Within HSE06, a Fe-on-Hf substitution in ordered Hf0.5Zr0.5O2 (Pc, #7) (net spin 4 μB at charge +2 and 5 μB at charge +1, in a metastable form at charge +2) (remark: the same atoms are lower as another defect; may be a broken-symmetry spin state; the spin is unsure; the host also self-traps holes; such energies were too low in their lab check) is found to have a vertical photoionisation energy for hole release from charge state +2 of 1.61 eV. Within r²SCAN, an O vacancy near the SiO2/Si0.5Ge0.5(001) interface, Si0.5Ge0.5 coherently strained to Si (0.9 Å into the Si0.5Ge0.5 from interface 1, total charge 0, reaction: Si-Si + HCl → Si-Cl + H-Si) (remark: one path at one site in one model; not checked against measurements) is found to have an E_IS − E(site⁰) − E(HCl, gas) of 0.58 eV, a TS energy referenced to the separated reactants, neutral site and gas-phase HCl of 1.09 eV and a formation energy of the final state from the neutral site and gas-phase HCl of -0.74 eV.